We ran DFT (r2SCAN) on an IrTe5(010) slab (C2/m, no. 12) (film thickness 4.1 Å) (remark: doubtful) and found that its density of states within about 0.2 eV of the Fermi level is 0.315 states/eV per atom.

We ran DFT-LDA on a (11-20)-oriented film of IrB (approximately 14 Å thick) and found that its density of states within about 0.2 eV of the Fermi level is 0.448 states/eV per atom.

We ran hybrid DFT (HSE06) on SrAuBi (P-6m2, no. 187) and found that its density of states within about 0.2 eV of the Fermi level is 0.167 states/eV per atom and its mean Fermi velocity is 4.344 10⁵ m/s.

We ran DFT (r2SCAN) on the (111) surface of Ir3Rh (Pm-3m) (13.2 Å film) (remark: doubtful) and found that its density of states within about 0.2 eV of the Fermi level is 1.106 states/eV per atom.

We ran DFT (r2SCAN) on a (11-20) film of In2CoNiSb2 (about 9 Å thick ({110} on the underlying cubic axes)) and found that its density of states within about 0.2 eV of the Fermi level is 0.576 states/eV per atom.

When an Au2AgInSb(11-20) slab (P3m1, no. 156) (film thickness 8.6 Å) is calculated with DFT (r2SCAN), the density of states within about 0.2 eV of the Fermi level is 0.298 states/eV per atom.

We ran rVV10 on a sheet of Ta3CSe3 (R-3) (2 layers) and found that its density of states within about 0.2 eV of the Fermi level is 0.461 states/eV per atom.

When HfPdAgAl (F-43m, no. 216) is calculated with DFT (r2SCAN), the density of states within about 0.2 eV of the Fermi level is 0.369 states/eV per atom and the mean Fermi velocity is 5.477 10⁵ m/s.

We ran DFT-LDA on LaYPdCu (F-43m) and found that its density of states within about 0.2 eV of the Fermi level is 0.842 states/eV per atom.

When a (101)-oriented film of Sc2O (approximately 12 Å thick) is calculated with HISS+SOC, the density of states within about 0.2 eV of the Fermi level is 0.552 states/eV per atom.

When BaPtZn3 (I4mm, no. 107) is calculated with HSEsol+SOC, the density of states within about 0.2 eV of the Fermi level is 0.419 states/eV per atom.

When BaAgGa3 (I4mm) is calculated with DFT (PBEsol), the density of states within about 0.2 eV of the Fermi level is 0.421 states/eV per atom, the shear modulus (Hill average) is 27.99 GPa, the Young's modulus (Hill average) is 72.16 GPa, the elastic constant C11 is 91.28 GPa, the elastic constant C12 is 25.80 GPa and the elastic constant C13 is 49.14 GPa.

When a NiBi(100) slab (Cmcm, no. 63) (film thickness 3.7 Å) is calculated with DFT (r2SCAN) (remark: doubtful), the density of states within about 0.2 eV of the Fermi level is 0.670 states/eV per atom.

When the (100) surface of AgSn5 (Cmmm) (10.0 Å film) is calculated with DFT (PBEsol) (remark: doubtful), the density of states within about 0.2 eV of the Fermi level is 0.461 states/eV per atom.

When Ta2TiSiC4 (P3m1, no. 156) is calculated with DFT (PBEsol), the density of states within about 0.2 eV of the Fermi level is 0.457 states/eV per atom, the shear modulus (Hill average) is 74.95 GPa, the Young's modulus (Hill average) is 200.0 GPa, the elastic constant C11 is 321.1 GPa, the elastic constant C12 is 128.3 GPa and the elastic constant C13 is 142.1 GPa.

We ran TM on a Mo2PtPd6(001) slab (C2/m, no. 12) (film thickness 11.6 Å) and found that its density of states within about 0.2 eV of the Fermi level is 1.130 states/eV per atom.